Calculated properties

According to r²SCAN+rVV10, the Ga1 In1 Mg1 S4 (210) surface (space group No. 91) has a γ_surf of 0.68 J/m2. At the r²SCAN level, the Na1 S3 Sc2 (20-21) surface (space group No. 194) shows a γ_surf of 0.76 J/m2. At the r²SCAN+rVV10 level, the Co1 P1 W1 (111) surface (space group No. 62) (without spin polarization) shows a γ_surf of 2.54 J/m2. At the PBEsol level, the Ga1 Pt1 Ta1 (111) surface (space group No. 216) (remark: may be polar) shows a γ_surf of 2.12 J/m2. According to r²SCAN, the Cd1 In2 S8 Zr2 (001) surface (space group No. 44) has a γ_surf of 0.30 J/m2. At the r²SCAN level, the (10-10) surface of Mn2Au2OS3 (space group P-6m2) shows a γ_surf of 0.31 J/m2. According to r²SCAN+rVV10, the F24 Mo1 P7 Pt2 (10-10) surface (space group No. 160) has a γ_surf of 0.12 J/m2. At the r²SCAN+rVV10 level, the (10-10) surface of Na3ScF6 (space group R-3) shows a γ_surf of 0.61 J/m2. At the r²SCAN level, the Au2 Cu6 Pd4 Y1 (301) surface (space group No. 8) shows a γ_surf of 1.50 J/m2. At the r²SCAN level, the Ge1 Ni2 Zn2 (11-20) surface (space group No. 164) (without spin polarization) shows a γ_surf of 1.39 J/m2. At the r²SCAN level, the divanadium carbide (01-11) surface (space group No. 164) shows a γ_surf of 2.65 J/m2. According to r²SCAN, the (301) surface of CsTaN2 (space group I-42d) has a γ_surf of 1.60 J/m2. According to r²SCAN, the As4 C16 Zr19 (100) surface (space group No. 12) has a γ_surf of 2.34 J/m2. At the r²SCAN+rVV10 level, the ordered In0.5Al0.5P (302) surface (space group No. 92) shows a γ_surf of 0.83 J/m2. According to r²SCAN, the (100) surface of Ir2GeSi (space group P21/c) has a γ_surf of 1.42 J/m2. According to r²SCAN, the (10-11) surface of Y7Ga16Sb (space group P6/mmm) (another cut) has a γ_surf of 1.03 J/m2.